| formula | symmetry | case | functional | energy of defect formation with the Fermi level at the gap centre [eV] |
|---|---|---|---|---|
| Cu2ScInO4 | P-3m1 | interstitial H, in the growth that favours it most | r2SCAN with HSE06 band edges | 1.61 |
| SrP$_{2}$ | P2$_{1}$/c, No. 14 | hydrogen at an interstitial site (H$_{\mathrm{i}}$), at the defect's most favorable μ limit | r2SCAN with HSE06 band edges | 1.38 |
| cristobalite-like germanium(IV) selenide | I$\bar{4}$2d, No. 122 | arsenic-for-germanium substitution (As$_{\mathrm{Ge}}$), at the defect's most favorable μ limit | r2SCAN+rVV10 with HSE06 band edges | 0.88 |
| monoclinic germanium monophosphide | C2/m, No. 12 | arsenic-for-phosphorus substitution (As$_{\mathrm{P}}$), 4i, frac. coords. 0.04 0 0.33, growth conditions minimizing the defect's E$_{form}$ | r2SCAN+rVV10 with HSE06 band edges | -0.01 |